DFT results

crystal & space group & case & theory & remark & result \\
\hline
m-HfO2 & - & W_Hf–Va_O center, charge -1, spin 3/2, on the O site with 3 Hf at a mean 2.08 Å, about C1 symmetry, nucleus: O with 3 Hf at 2.08 to 2.14 Å, 2.82 Å from the atom with the most spin & hybrid DFT (HSE06) & - & oxygen-17 hyperfine interaction tensor eigenvalue closest to zero -4.71 MHz; oxygen-17 hyperfine interaction tensor eigenvalue with the middle absolute value -4.72 MHz; largest-magnitude principal value of the ¹⁷O hyperfine tensor -7.72 MHz; core spin-polarisation contribution to A_iso(¹⁷O) 0.54 MHz \\
CuAu-I ordered InGaAs2 & P-4m2 & Si on In's site next to a vacancy of Ga, In and Ga in alternate (001) planes (the real alloy is mostly random), charge -2, atom: Si with 4 As at 2.36 to 2.44 Å, part of the defect & DFT (r2SCAN) & - & Si Bader charge q (ground state) 1.06 e \\
wurtzite InN & - & Mo_In, defect charge +3, conc. 1E20 cm-3, w/o free-carrier scattering, directional avg. & PBEsol (partly with r2SCAN force constants) + T-matrix and Boltzmann transport & the same calculation in r2SCAN missed its lab check on dopants that give free carriers; the defect's scattering is probably a little low; the change in the bonds probably reaches beyond the atoms calculated; from a small supercell, whose images affect the defect strongly; the host's gap nearly or wholly closes in this functional & LTC at 300 K with a 20 nm boundary MFP 8.33 W/mK; LTC at 300 K with a 100 nm boundary MFP 16.7 W/mK; LTC at 300 K with a 1000 nm boundary MFP 30.8 W/mK \\
metathesis reaction RuF5 + BCl3 → RuClF4 + BCl2F in the gas phase & - & - & PBE0-D3(BJ)//ωB97X-D3(BJ) & not checked against measurements & ΔHr(T = 298 K) -121.4 kJ mol⁻¹ \\